Computed values

When alpha-bismuth(I) iodide [C2/m] (initial symmetry C2/m, configuration 2) is calculated with MACE-MPA-0 (machine-learned potential) (remark: doubtful: it includes the strain energy of another functional's geometry), the energy relative to the C2/m (form 1) structure is 3.56 meV/atom.